According to binary-encounter-Bethe (BEB) theory on G0W0 levels//ωB97X-D3(BJ), gaseous InF (name: indium monofluoride) (remark: not checked against measurements) has an electron kinetic energy at the ionisation cross-section peak (E_peak) of 98 eV.

According to LAK on r²SCAN geometries, a Ga atom (bonded to 4 O; 3.57 Å from the defect) at interstitial H (charge -1; as a hydroxyl; nearest metals Ga at 2.4 Å, Ga at 2.5 Å, In at 2.6 Å, Ga at 3.0 Å and Ga at 3.1 Å) in amorphous In-Ga-O with In:Ga = 1:5 (remark: such values missed their lab check; a learned potential made the glass; metals trap two of the electrons, and in HSE06 such forms are almost never as stable as charge +1) has a ⁷¹Ga QCC (C_Q) of -17.2 MHz.

At the r²SCAN+rVV10 level, HfO₂:Y (Pca2₁, 6.25% cation-site substitution, 1.56% of O sites vacant for charge balance) ((001) epitaxial film, biaxial strain of -1%, alloy modelled by one Hf₃₀Y₂O₆₃ SQS, spatially uniform switching where the spacer layers turn polar and the polar layers turn into spacers) shows a V/N_cation at the transition state of 33.00 Å^3 and a computed bandgap (at the transition state) of 4.25 eV.

According to r2SCAN meta-GGA, Tl-substituted GaSb (F-43m, 3.12% Tl occupancy on the Ga site, 5.5×10²⁰ cm⁻³) (r2SCAN+rVV10-optimized lattice of the undoped material, ordered uncharged dopants) (remark: not checked against measurements) has a computed E_g(strained) − E_g(unstrained) for the dopant-induced lattice strain alone of -0.060 eV.

At the level of a collision-limit estimate on ωB97M(2)//PBE0-D3(BJ), the gas-phase reaction [Sr(Me-amd)2]2 → 2 Sr(Me-amd)2 (Me-amd: N,N'-dimethylacetamidinato) (remark: not checked against measurements) shows a log₁₀ of the upper-bound high-pressure-limit rate coefficient in s⁻¹ at 200 °C of -2.9, a log₁₀ of the upper-bound high-pressure-limit rate coefficient in s⁻¹ at 300 °C of 0.9 and a log₁₀ of the upper-bound high-pressure-limit rate coefficient in s⁻¹ at 400 °C of 3.5.

According to r2SCAN meta-GGA, monoclinic P21/c HfO₂ co-doped with Y (6.25%) and W (3.12%) on the cation sublattice (fully relaxed, single Hf₂₉Y₂WO₆₄ SQS) (remark: not checked against measurements) has an energy difference from the polar Pca2_1 phase, E − E(Pca2_1) of -52.3 meV per formula unit.

According to binary-encounter-Bethe (BEB) theory on G0W0 levels//ωB97X-D3(BJ), gaseous SbCl2I (name: dichloroiodoantimony) (remark: not checked against measurements) has an electron-impact ionization rate constant (Maxwellian EEDF, T_e = 2 eV) of 5.9e-16 m³/s, an electron-impact ionization rate constant (Maxwellian EEDF, T_e = 3 eV) of 4.8e-15 m³/s, an electron-impact ionization rate constant (Maxwellian EEDF, T_e = 5 eV) of 2.9e-14 m³/s and an electron-impact ionization rate constant (Maxwellian EEDF, T_e = 10 eV) of 1.4e-13 m³/s.

According to r²SCAN ΔSCF on r²SCAN+rVV10 geometries, a Hf atom (bonded to O, H and 11 C, and to Mo of the surface) of intact adsorbed Hf(MeCp)2Me(OMe) on bare Mo(110) surface (areal coverage of 0.65 per square nanometer) (remark: its lab check passed, but had no case like this; partly dissociated, with a bond stretched by over 18%; its calibration, in a metal, may not carry over; at best metastable, as a reacted form is lower; less sure for a transition metal in a compound) has a Hf 4f7/2 BE (vs. E_F, one-point calibration to experiment) of 16.36 eV.

According to optB88-vdW//rev-vdW-DF2, the reaction Ru(CH2CHCHCH2)(PhEt)* → Ru(PhEt)* + CH2CHCHCH2* on Ru(0001) precovered with 1.3 PhEt per nm² (1.59 nm² cell, PhEt: ethylbenzene) (remark: the same calculation in rev-vdW-DF2 missed its lab check on clean surfaces' barriers; the barrier may be far too high, as the path may not begin at the reactant's lowest pose; DFT didn't follow the whole path) has a transition-state energy relative to the gas-phase reactant of -2.14 eV and a ΔE_a,app (covered − clean), with gas-phase reference states of 0.52 eV.

According to PBEsol ΔSCF on HSE06 geometries, an O atom (bonded to 2 Si at 1.66 to 1.67 Å with an angle of 142°; 1.7 Å from the defect's centre; 0.1 Å into the amorphous HfO2 from the interface) at a Si dangling bond (backed by two Si and one O) (charge 0; spin moment 1 μB; 0.5 Å into the Si from the interface) in a stack of HfO2 on Si(001) (remark: atoms' shifts narrowly missed their lab check; one small model of the interface; the mean of any spin-split line) has a ΔE_B(O 1s) referenced to the average line position inside the a-HfO₂ layer without the defect of 0.80 eV.

According to rev-vdW-DF2, Sc-for-S substitution in a freestanding 2H-phase MoS₂ monolayer (remark: such values missed their lab check) has a (+/0) defect level above the top of the valence band of 0.21 eV, a (+/0) defect level below the bottom of the conduction band of 1.51 eV, a position of the +1/0 defect transition level relative to E_vac of -5.95 eV, a (0/-) defect level above the top of the valence band of 1.35 eV, a (0/-) defect level below the bottom of the conduction band of 0.38 eV and a position of the 0/-1 defect transition level relative to E_vac of -4.81 eV.

At the RPBE//r²SCAN+rVV10 level, the etch reaction CaF2(s) + HCOOH(g) → CaF(HCOO)(g) + HF(g) of bulk CaF₂ crystal (Fm-3m) (remark: only r2SCAN+rVV10 has a lab check's verdict) shows an overall reaction energy, normalised to the number of atoms removed of 2.90 eV.

According to HSE06 hybrid DFT, monoclinic P21/c ZrO₂ co-doped with Al (3.12%) and V (3.12%) on the cation sublattice (fully relaxed, single Zr₃₀AlVO₆₄ SQS) (remark: not checked against measurements) has a minimum pseudocubic lattice parameter of 5.134 angstrom, an intermediate pseudo-cubic cell parameter of 5.146 angstrom and a longest pseudocubic lattice parameter of 5.342 angstrom.

At the HSE06 hybrid DFT level, palladium on the hafnium site in m-HfO₂ (charge +1, spin 1/2, about C1 symmetry, nucleus: O with 1 Pd at 1.97 Å and 3 Hf at 2.16 to 2.30 Å, 3.97 Å from the atom with the most spin) shows a ¹⁷O hyperfine coupling (A_xx + A_yy + A_zz)/3 of 4.17 MHz, an A_dip(¹⁷O) (A∥ = A_iso + 2A_dip) of 2.83 MHz, a ¹⁷O quadrupole coupling constant of -7.40 MHz, a η_Q of 0.11, a local spin population from Voronoi analysis of -0.010 electrons and a s-orbital spin population in the atom's PAW sphere of -0.001 electrons.

At the r²SCAN ΔSCF on r²SCAN+rVV10 geometries level, an F atom (in F5W; bonded to W; accepting an H bond from O; one of 4 alike) of the adsorbed product of the step O-H* + WF6 → O-WF5* + HF on Ge(100)-(2×1) slab with one OH at the same end of every dimer in a row and one H at the opposite end (areal coverage of 0.78 per square nanometer) (remark: not checked against measurements; the product may have lower forms; less sure, as electrons probably drifted into a level that the hole pulls down) shows a F 1s core-electron binding energy shift (ΔCEBE) relative to F bound to W in an isolated WF₆ molecule of -3.14 eV and a final-state term of ΔBE(F 1s) vs. gas-phase WF₆ (reference F bonded to W) of -1.82 eV.

At the ωB97M-V//ωB97X-D3(BJ) level, gaseous CrCpF⁺ (cation of: (cyclopentadienyl)fluorochromium) shows a spin multiplicity of the lowest electronic state of 4.